CsRb3Te2 (P-4m2) by r²SCAN+D3(BJ)-ATM -> calculated band gap 2.19 eV
Al2GaN4Y (Pmm2) by PBEsol -> static dielectric constant 11.1
BHfInTi2 (P4/mmm) by AM05 -> density of states within about 0.2 eV of the Fermi level 0.674 states/eV per atom
Co5IrNi2Si4 (I-42m) by RPA@r²SCAN -> formation energy -0.14 eV/atom